{"compound": "monoclinic AsCoCuO5", "space_group": "#14", "method": "r2SCAN+U+rVV10", "remark": "the magnetic order is undecided", "maximum on-site magnetic moment [Bohr magnetons]": 0.62, "saturation magnetization [T]": 0.00, "energy gain of the FM state over the most stable alternative spin configuration [meV per magnetic atom]": -21}